DFT results

MoBr3 (R-3c) | r²SCAN+U+rVV10 | bulk modulus 40 GPa
Li3ScF6 (P-3c1) | r²SCAN0 | energy of formation -3.70 eV per atom
HgZn2In4Se9 (P1) | DFT-HSE06 | theoretical band gap 1.66 eV
Ba4Mn2Ta2O11F (P42/mmc) | DFT-r2SCAN | net moment 0.00 μB per atom
BNO4 (Pbcm), (010) surface | r²SCAN+rVV10 | ionization potential 8.74 eV
Mn3Pd2Zn (C2/m) | DFT-r2SCAN | net moment 0.00 μB per atom
AgNbO3 (R-3) | DFT-r2SCAN | bulk modulus 108 GPa
Mg3VO4 (R-3m) | DFT-r2SCAN | volume 9.4 Å³ per atom
CsMg(BF4)3 (R-3), (01-15) surface | DFT-r2SCAN | surface energy 0.24 J/m²
AgInS2 (R-3m), temperature: 300 | PET-MAD, anharmonic (SCPH), on a structure that the potential relaxed and DFT didn't | lowest static frequency in the superlattice at 300 K by SCPH in a learned potential 24 cm⁻¹ | static frequency of the softest mode that doubles the cell at 300 K by SCPH in a learned potential 24 cm⁻¹ | static frequency of the lowest optical mode at Γ, if it's polar, at 300 K by SCPH in a learned potential 59 cm⁻¹ | anharmonicity σ, with zero-point motion, at 300 K by SCPH in a learned potential 0.35 | vibrational free energy at 300 K by SCPH in a learned potential -37.2 meV per atom | temperature from which it is stable by SCPH in a learned potential 0.0 K
CaPb2SnTe4 (P4/mmm), (100) surface | r²SCAN+rVV10 | surface energy 0.38 J/m²
Pd4Al3Ge (R3) | DFT-r2SCAN | energy of formation -0.78 eV per atom
Mn7Co9B4 (Cmmm) | DFT-r2SCAN | largest atomic moment 3.38 μB | magnetisation 1.33 T | size of the spin polarisation at Fermi level 47 % | lead of parallel spins over the best other order -31 meV per magnetic atom
Nb2Fe (I4/mmm), (105) surface | DFT-r2SCAN | work function 4.16 eV
L10 TaIr | DFT-r2SCAN | density 19.58 g/cm³ | cohesive energy 8.19 eV/atom | states at Fermi level 0.679 per eV per atom
FePd2Se2 (Ibam) | DFT-r2SCAN | volume 16.7 Å³ per atom